Calculations on CoRhRu (P3m1) with PW91 yield a total magnetic moment per atom of 0.45 μB/atom.